DFT results

With DFT-r2SCAN, we obtain for the bound He–vacancy pair, with the vacancy on the Ir site, in IrSi in Pnma (He coordinated by 6 Si and 4 Ir) a He LVM energy (lowest of 3 modes, fixed host) of 48 meV, a He vibrational energy ħω (middle of three modes, frozen host lattice) of 60 meV and a highest of the three localised-mode energies of helium (frozen host) of 85 meV.